DFT results

- CdIn$_2$Po$_4$ in I-4: DFT (r2SCAN) r2SCAN gap without SOC 0.38 eV
- SrYCu$_2$ in P4/mmm: DFT (r2SCAN) unscreened Drude plasma energy 4.66 eV, lowest bare plasma energy over all polarisations 4.02 eV, ħω of the lowest plasmon 11.22 eV, solar absorptance α$_s$ (opaque) 42 %, visible light transmission (VLT) through a 10 nm film 46 %, hyperbolic bandwidth 0.00 eV
- SmRu$_2$CP in Cmcm: DFT (r2SCAN) mean interband ε″ (800–2500 nm) 30
- K$_2$ZrTiO$_5$ in Cmc2$_1$: DFT (r2SCAN) electron density-of-states effective mass 11 m_0, conduction band effective density of states N$_c$ at room temperature 9.7e+20 cm^-3, gap to the next-higher conduction band 0.00 eV, m$_h$* 8.7 m_0, m$_{dh}$* 14 m_0, effective density of states in the valence band at room temperature 1.3e+21 cm^-3
- lanthanum nickel manganite (La$_2$NiMnO$_6$) in Fm-3m: r2SCAN+U volume 11.5 A^3/atom
- Eu$_2$Ru$_2$O$_7$ in Fd-3m: DFT (r2SCAN) number of electrons in occupied 5d states per Eu atom 1.0, DOS-weighted average of E − E$_F$ over occupied Eu 5d states -4.43 eV, number of electrons in occupied 4f states per Eu atom 6.4, DOS-weighted average of E − E$_F$ over occupied Eu 4f states -1.20 eV, number of electrons in occupied 4d states per Ru atom 5.8, DOS-weighted average of E − E$_F$ over occupied Ru 4d states -3.90 eV
- Au6Zn5Al in C2/m: DFT (r2SCAN) theoretical band gap with SOC 0.00 eV
- RbPb$_2$LaBr$_8$ in P2/m: r2SCAN with spin–orbit coupling valence-band spin splitting 0.00 meV, linear spin-splitting coefficient for holes 0.00 eV Å, energy separation of the spin-split conduction bands 0.00 meV, linear spin-splitting coefficient of the conduction band 0.00 eV Å
- Y3ZrSb4 in Cmmm: r2SCAN+rVV10 number of electrons in occupied 4d states per Y atom 2.1, number of electrons in occupied 4d states per Zr atom 2.9, DOS-weighted average of E − E$_F$ over occupied Zr 4d states -2.73 eV, number of electrons in occupied 5s states per Sb atom 1.5, DOS-weighted average of E − E$_F$ over occupied Sb 5s states -9.71 eV, number of electrons in occupied 5p states per Sb atom 3.9
- V$_2$OF$_5$ in P1: r2SCAN+U average electron effective mass 48.00 m_0
- Ba$_3$Al$_2$Sn$_4$ in C2/m: DFT (r2SCAN) CIELAB lightness 76, a* (CIELAB colour) 0.00, b* -4, colour coordinate C* (CIELAB) 4
- La$_5$Ni in Cm: DFT (r2SCAN) product of resistivity and electron mean free path along the least favourable axis 43.2 ×10⁻¹⁶ Ω m², degree of spin polarization of the current 5 %
- NiIn2S4 in Imma: DFT (r2SCAN) V$_{zz}$ at the Ni nucleus -0.31 ×10²¹ V/m², η$_Q$(Ni) 0.20, magnitude of C$_Q$(Ni) 1.20 MHz, frequency of the uppermost Ni NQR line 0.602 MHz
- La$_3$Pd$_3$Zn in Cmcm: DFT (r2SCAN) plasma energy 2.81 eV, square root of the mean-square Fermi velocity 3.16 ×10⁵ m/s, electrical resistivity times electron MFP 21.7 ×10⁻¹⁶ Ω m², minimum plasma frequency 2.21 eV, max. plasma freq. 3.67 eV, ρ × λ (best axis) 13.9 ×10⁻¹⁶ Ω m²
- FeCuSb$_4$ in P2/m: DFT (r2SCAN) E$_{form}$ 0.09 eV/atom
- LuAgSe$_2$ in P-3m1: DFT (r2SCAN) average Bader charge of Ag 0.40 e, average Bader charge of Lu 1.89 e, average Bader charge of Se -1.15 e
- K$_5$Pb$_2$S$_5$ in C2/m: r2SCAN+rVV10 minimum lead–sulfur bond distance d$_{min}$ 2.56 Å, minimum potassium–sulfur bond distance d$_{min}$ 3.07 Å
- Na$_2$LiSc$_3$Se$_6$ in C2/m: DFT (r2SCAN) volume 22.3 A^3/atom
- Ba$_3$PbTe$_4$ in Pmmm: r2SCAN with spin–orbit coupling valence-band spin splitting 0.00 meV, linear spin-splitting coefficient for holes 0.00 eV Å, energy separation of the spin-split conduction bands 0.00 meV, linear spin-splitting coefficient of the conduction band 0.00 eV Å
- Tl$_2$Hg$_2$PaI$_6$ in C2/m: r2SCAN+rVV10 size of the spin moment per protactinium atom with spin-orbit interaction included 0.96 μB
- SrAgGa in P6$_3$/mmc: DFT (r2SCAN) DOS at the Fermi level 0.67 per eV per atom
- Ba3UZr2O9 in P-3m1: r2SCAN+U electron density-of-states effective mass 0.90 m_0, conduction band effective density of states N$_c$ at room temperature 2.1e+19 cm^-3, energy separation to the next conduction band of the same spin 0.00 eV, ΔE from CBM to opposite-spin CBM 0.11 eV, m$_h$* 4.5 m_0, m$_{dh}$* 3.1 m_0
- Cs$_2$LaTa$_6$O$_3$Br$_{15}$ in P-31c: r2SCAN+rVV10 E$_{form}$ -1.72 eV/atom
- Ti$_2$FeRh$_9$ in P4/mmm: DFT (r2SCAN) DOS at the Fermi level 0.74 per eV per atom
- Cd$_2$PAt in I-42d: r2SCAN shifted to the HSE06 gap with spin–orbit coupling n$_{⊥c}$ (λ = 589 nm) 2.99, n (E ∥ c, λ = 589 nm) 2.97
- Li$_6$Mg$_3$Zn in P2$_1$/m: DFT (r2SCAN) number of electrons in occupied 3d states per Zn atom 10, DOS-weighted average of E − E$_F$ over occupied Zn 3d states -7.08 eV
- Zn3BeS4 in P-43m: DFT (r2SCAN) energy separation between the two highest valence bands 0.00 eV
- CsCrP$_2$Se$_3$S$_4$ in C2: r2SCAN+rVV10 E$_{form}$ -0.66 eV/atom
- ZnCoGeO$_4$ in P4$_1$22: r2SCAN+U shifted to the HSE06 gap long-wavelength index of refraction 1.93, high-frequency relative permittivity 3.73, 589 nm refractive index 1.97, Δn(λ → ∞) 0.001, birefringence value (Δn) at λ = 589 nm 0.001, V$_d$ 36
- La$_3$Au$_8$Sn$_3$ in Immm: DFT (r2SCAN) interband contribution to ε$_2$ at 3 eV 9.9, interband contribution to ε$_2$ at 5 eV 6.4
- MnFe$_3$O$_5$ in Cmcm: r2SCAN+U shifted to the HSE06 gap long-wavelength index of refraction 2.44, high-frequency relative permittivity 5.94, 589 nm refractive index 2.42, Δn(λ → ∞) 0.177, birefringence value (Δn) at λ = 589 nm 0.417, direct absorption onset at α = 1 μm⁻¹ 1.85 eV
- ScMgGa in P63/mmc: DFT (r2SCAN) elastic shear modulus 50.9 GPa, Young modulus 123 GPa, Poisson ratio 0.21, density 3.93 g/cm3, hydrostatic bulk modulus 69.2 GPa, elastic anisotropy (universal index) 0.13